DFT results

At the DFT (r2SCAN) level, the 119Sn Mössbauer spectrum of BaGaSn₂ in P2₁/m, no. 11 shows an average isomer shift relative to CaSnO₃ or SnO₂ of 2.26 mm/s.